First-principles data

SnZn6Ag6 in C2/m, Sn_Zn^{0} defect (site 2 of 2), 26-atom cell, μi = μi(pure element); LDA (remark: doubtful: it includes the strain energy of another functional's geometry); ΔEf 0.58 eV